DFT results

Ge3Si5Ti7W [Pm, No. 6], Va_Ti[0] (site 6 of 7), 32-atom cell, from the pure elements by HSE06 hybrid DFT (remark: doubtful: it includes the strain energy of another functional's geometry) => E_form 2.36 eV